structurally rearranged fluorine-bearing amorphous SiO2 that has adsorbed 2.8 HF molecules per square nanometer, 1.45 nm² supercell; r2SCAN+rVV10 (remark: a rebuilt layer, which a real surface needn't reach; one patch of a glass that a learned potential made); mean Bader charge before the modification (surface O bonded to 1 H of the added atoms): -1.68 e; mean Bader charge after the modification (surface O bonded to 1 H of the added atoms): -1.48 e; mean length of the intact back bonds to Si before the modification (surface O bonded to 1 H of the added atoms): 1.619 Å; mean length of the intact back bonds to Si after the modification (surface O bonded to 1 H of the added atoms): 1.599 Å
the aqueous cleavage of the Al-O bond of Al(OH)2(H2O)-OSi(OH)3 (a cluster model of a silicate of Al) by HCl, 3 further explicit waters, etchant at 1 mol/L, its parts already together, a path on which the metal first binds the new group; r2SCAN-D4/SMD//B3LYP-D4 (remark: this method missed its lab check; the metal has fewer neighbors than in many solids, so may react far more easily than its film; the metal may hold too few waters; ωB97M-V's barriers on metals are below measured ones; forms with a further bridge, which can be much lower, were left out); Gibbs energy barrier at 25 °C (largest rise from the reactants or any minimum reached first): 46.2 kJ/mol; log10 of the Eyring rate per bond in s⁻¹ (25 °C, 1 mol/L of preassociated etchant): 4.7
amorphous InGaZnO4, In atom (bonded to 4 O and 1 H; to 5 O without the defect; 1.88 Å from the defect) at an O vacancy holding one H (charge +1; as H on metal; the missing O was bonded to 2 In and 1 Zn; nearest metals In at 2.1 Å, In at 2.1 Å, Zn at 2.3 Å, Ga at 2.9 Å and Zn at 3.1 Å); r2SCAN meta-GGA (remark: such values missed their lab check, which had only other elements; a learned potential made the glass; the structure isn't a minimum in HSE06); quadrupole coupling C_Q of ¹¹⁵In: 283 MHz; field-gradient asymmetry η: 0.30
monoclinic hafnium oxide, N atom occupying an O lattice site neighboring a Si atom occupying a Hf lattice site (NO–SiHf), charge +2, spin 1/2, on the O site with 3 Hf at a mean 2.08 Å, about C1 symmetry, nucleus: Si with 4 O at 1.71 to 1.78 Å and 1 N at 1.82 Å, part of the defect, 1.82 Å from the atom with the most spin; HSE06 hybrid DFT (remark: the isotropic part lacks core polarization); isotropic ²⁹Si hyperfine coupling a: 25.3 MHz; axial ²⁹Si hyperfine coupling b (A∥ = a + 2b): -0.76 MHz
SiHCl2 adsorbed on the O-precovered (12.1 nm⁻²), Si-terminated (112) surface of tetragonal MoSi2, supercell area of 1.24 nm²; rev-vdW-DF2 (remark: this method missed its lab check on clean surfaces; the surface itself rearranges; the layer has a lower arrangement that the search missed; may include a further rebuilding of the surface); formation energy (against HCl(g), SiH4(g) and H2(g)): -1.90 eV
O vacancy near the SiO2/4H-SiC(1-100) interface, a-SiO2 side, 3.2 Å from interface 2, site with 2 Si nearest neighbors; HSE06 hybrid DFT (remark: one site in one model; not converged with the cell's size; this method missed its lab check; includes rebonding); mass-weighted displacement ΔQ between the charge states (+2/0): 11.1 amu^½ Å
gas-phase dissociation Cu(CO)⁻ (in loosely held pieces) → Cu⁻ + CO; ωB97M-V//ωB97X-D3(BJ) (remark: not checked against measurements; a ground state's spin is unsure); dissociation energy at 0 K: 0.06 eV
Cl-adsorbed Ag(100) (θ = 12.0 Cl/nm², initially adsorbate-free surface), reaction 1/2 Cl2(g) → Cl(surface), 1.33 nm² supercell; rev-vdW-DF2//r2SCAN+rVV10 (remark: r2SCAN+rVV10 missed its lab check; a rebuilt layer, which a real surface needn't reach); mean reaction energy (from zero up to this coverage): -1.35 eV; mean reaction energy (from 9.0 per nm² up to this coverage): -1.06 eV